{"formula": "Pb2Zn2BiSbF2", "sg": "P4mm", "xc": "BLYP", "density of states within about 0.2 eV of the Fermi level [states/eV per atom]": 0.182}
{"formula": "Co2Pd3Pt3", "sg": "Fmmm", "xc": "EAM (force field)", "volume [Å³ per atom]": 13.9}